Computed values

compound; symmetry; method; remark; formation energy [eV per atom]
Cu2HgGeSeS2Te; Cm; BEEF-vdW; -; -0.20
Ag3TeO3F3; R3; r2SCAN-L; -; -1.05
In3GaAl2As6; Cm; vdW-DF-cx; -; -0.27
SnPt3Se8; P-3m1; HSE06+D3(BJ); doubtful: it includes the strain energy of another functional's geometry; -0.44
LaPtPb2Si; I4mm; r2SCAN+SOC; -; -0.51
NaLi2Rh3Se6; R-3; MACE-MPA-0+D3(BJ) (machine-learned potential); -; -0.73
GaMnIr2; P4/mmm; WC; doubtful: it includes the strain energy of another functional's geometry; -0.28
Nb3Ag2; P63/mmc; MS0; -; 0.74